Compound & Method & Remark & Result \\
\hline
Fd-3m La2Hf2O7(110)/Pn-3m Cu2O(110) stack & r2SCAN+rVV10 with HSE06 band edges & - & valence-band offset (La2Hf2O7 minus Cu2O) -2.38 eV; conduction-band offset (La2Hf2O7 minus Cu2O) 1.57 eV \\
Cmce KO(110)/I-42d CuGaS2(101) stack & r2SCAN+rVV10 with HSE06 band edges & - & valence-band offset (KO minus CuGaS2) -0.198 eV; conduction-band offset (KO minus CuGaS2) 1.86 eV \\
P21/c Sr2B2O5(101)/Pnma YAlO3(001) stack, coincidence cell 3 & r2SCAN+rVV10 with HSE06 band edges & - & valence-band offset (Sr2B2O5 minus YAlO3) -0.489 eV; conduction-band offset (Sr2B2O5 minus YAlO3) -1.68 eV \\
P213 ZrOS(100)/P4mm BaTiO3(100) stack, coincidence cell 2 & r2SCAN+rVV10 with HSE06 band edges & - & valence-band offset (ZrOS minus BaTiO3) 1.77 eV; conduction-band offset (ZrOS minus BaTiO3) 1.97 eV \\
F-43m SiC(110) on Fd-3m Ca2Ta2O7(110) & r2SCAN+rVV10 with HSE06 band edges & - & valence-band offset (SiC minus Ca2Ta2O7) 1.03 eV; conduction-band offset (SiC minus Ca2Ta2O7) -0.463 eV \\
P-3m1 HfS2(0001) on R-3m Sb2Te3(0001) & r2SCAN+rVV10 with HSE06 band edges & - & valence-band offset (HfS2 minus Sb2Te3) -1.82 eV; conduction-band offset (HfS2 minus Sb2Te3) -0.185 eV \\
Pnma Sb2S3(100) on I4/mmm Ba2PbO4(110) & r2SCAN+rVV10 with HSE06 band edges & - & valence-band offset (Sb2S3 minus Ba2PbO4) 1.03 eV; conduction-band offset (Sb2S3 minus Ba2PbO4) 0.401 eV \\
Fm-3m BaO(100) on Cc Ga2Se3(010) & r2SCAN+rVV10 with HSE06 band edges & - & valence-band offset (BaO minus Ga2Se3) -0.941 eV; conduction-band offset (BaO minus Ga2Se3) 0.230 eV \\
P42/nmc HfO2(001) on Fm-3m GeTe(110), fit 2 & r2SCAN+rVV10 with HSE06 band edges & - & valence-band offset (HfO2 minus GeTe) -4.45 eV; conduction-band offset (HfO2 minus GeTe) 1.57 eV \\
Pm-3m RbAu(110)/Pm-3m CsAu(110) stack & r2SCAN+rVV10 with HSE06 band edges & - & valence-band offset (RbAu minus CsAu) 0.628 eV; conduction-band offset (RbAu minus CsAu) -0.262 eV \\
Pca21 ZrO2(110) on R-3 Zn2SiO4(11-20) & r2SCAN+rVV10 with HSE06 band edges & - & valence-band offset (ZrO2 minus Zn2SiO4) -0.118 eV; conduction-band offset (ZrO2 minus Zn2SiO4) 0.532 eV \\
Fm-3m K2Se(110) on P-4m2 CdZnTe2(100) [zincblende (110)] & r2SCAN+rVV10 with HSE06 band edges & - & valence-band offset (K2Se minus CdZnTe2) -1.07 eV; conduction-band offset (K2Se minus CdZnTe2) 0.365 eV \\
F-43m CdS(110)/P42/mnm TiO2(110) stack & r2SCAN+rVV10 with HSE06 band edges & - & valence-band offset (CdS minus TiO2) 1.96 eV; conduction-band offset (CdS minus TiO2) 0.693 eV \\
F-43m GaSb(100)/P63cm YInO3(10-10) stack & r2SCAN+rVV10 with HSE06 band edges & - & valence-band offset (GaSb minus YInO3) 3.35 eV; conduction-band offset (GaSb minus YInO3) 0.393 eV \\
R-3m Bi2Te2S(0001)/Pca21 HfO2(100) stack & r2SCAN+rVV10 with HSE06 band edges & - & valence-band offset (Bi2Te2S minus HfO2) 3.08 eV; conduction-band offset (Bi2Te2S minus HfO2) -2.73 eV \\
F-43m ZnSe(100)/Pnma CaZrO3(010) stack, coincidence cell 3 & r2SCAN+rVV10 with HSE06 band edges & - & valence-band offset (ZnSe minus CaZrO3) 1.92 eV; conduction-band offset (ZnSe minus CaZrO3) -1.37 eV \\
Ia-3 La2O3(110) on F-43m GaAs(110) & r2SCAN+rVV10 with HSE06 band edges & - & valence-band offset (La2O3 minus GaAs) -2.83 eV; conduction-band offset (La2O3 minus GaAs) 0.775 eV \\
C2/c ZnSiO3(100)/Fd-3m Si(111) stack & r2SCAN+rVV10 with HSE06 band edges & - & valence-band offset (ZnSiO3 minus Si) -3.20 eV; conduction-band offset (ZnSiO3 minus Si) 1.24 eV \\
I41/amd TbAsO4(100)/P63/mmc MoTe2(0001) stack & r2SCAN+rVV10 with HSE06 band edges & 4f levels left out & valence-band offset (TbAsO4 minus MoTe2) -3.86 eV; conduction-band offset (TbAsO4 minus MoTe2) 0.932 eV \\
F-43m InP(111)B/P3121 Se(10-10) stack & r2SCAN+rVV10 with HSE06 band edges & - & valence-band offset (InP minus Se) -0.906 eV; conduction-band offset (InP minus Se) -1.10 eV \\
I-4 Cu2ZnSnS4(001)/I4/mmm SrO2(001) stack & r2SCAN+rVV10 with HSE06 band edges & - & valence-band offset (Cu2ZnSnS4 minus SrO2) 1.33 eV; conduction-band offset (Cu2ZnSnS4 minus SrO2) -2.05 eV \\
R-3m CdCl2(0001)/F-43m GaAs(111)B stack & r2SCAN+rVV10 with HSE06 band edges & - & valence-band offset (CdCl2 minus GaAs) -4.39 eV; conduction-band offset (CdCl2 minus GaAs) -0.832 eV \\
F-43m ScPtSb(110)/Fm-3m Mg2Ge(110) stack & r2SCAN+rVV10 with HSE06 band edges & - & valence-band offset (ScPtSb minus Mg2Ge) 0.535 eV; conduction-band offset (ScPtSb minus Mg2Ge) 0.891 eV \\
F-43m YNiBi(110)/F-43m AlSb(110) stack & r2SCAN+rVV10 with HSE06 band edges & - & valence-band offset (YNiBi minus AlSb) 1.09 eV; conduction-band offset (YNiBi minus AlSb) -0.250 eV \\
R3m MoS2(0001)/I4122 CdAs2(100) stack & r2SCAN+rVV10 with HSE06 band edges & - & valence-band offset (MoS2 minus CdAs2) -0.878 eV; conduction-band offset (MoS2 minus CdAs2) -0.376 eV \\
C2/m SrBi2O4(100)/Pm-3m BaSnO3(110) stack, coincidence cell 3 & r2SCAN+rVV10 with HSE06 band edges & - & valence-band offset (SrBi2O4 minus BaSnO3) 1.59 eV; conduction-band offset (SrBi2O4 minus BaSnO3) 2.54 eV \\
R-3m SmSI(0001) on R-3m Ba3Nb2O8(0001) & r2SCAN+rVV10 with HSE06 band edges & 4f levels left out & valence-band offset (SmSI minus Ba3Nb2O8) -0.809 eV; conduction-band offset (SmSI minus Ba3Nb2O8) -3.82 eV \\
Fm-3m AgBr(110)/I-42d CuInSe2(110) stack & r2SCAN+rVV10 with HSE06 band edges & - & valence-band offset (AgBr minus CuInSe2) -0.756 eV; conduction-band offset (AgBr minus CuInSe2) 0.446 eV \\
Fm-3m HfO2(111)/P-3m1 Mg3Nb6O11(0001) stack & r2SCAN+rVV10 with HSE06 band edges & - & valence-band offset (HfO2 minus Mg3Nb6O11) -4.64 eV; conduction-band offset (HfO2 minus Mg3Nb6O11) -0.390 eV \\
P42/mcm AgTaF6(001)/P42/nmc ZrO2(001) stack & r2SCAN+rVV10 with HSE06 band edges & - & valence-band offset (AgTaF6 minus ZrO2) 0.130 eV; conduction-band offset (AgTaF6 minus ZrO2) -0.363 eV \\
P-3m1 SrZn2As2(10-11) on Pnma CsPbBr3(010) & r2SCAN+rVV10 with HSE06 band edges & - & valence-band offset (SrZn2As2 minus CsPbBr3) 1.15 eV; conduction-band offset (SrZn2As2 minus CsPbBr3) 0.575 eV \\
P63/mmc CuAlO2(10-10)/I41/a BaWO4(001) stack & r2SCAN+rVV10 with HSE06 band edges & - & valence-band offset (CuAlO2 minus BaWO4) 3.07 eV; conduction-band offset (CuAlO2 minus BaWO4) 0.359 eV \\